Calculated properties

crystal; space group; method; σ/τ (undoped, 900 K) [×10¹⁸ per Ω m s]
TiPtSi; F-43m, No. 216; HSE06 + spin-orbit coupling; 0.00096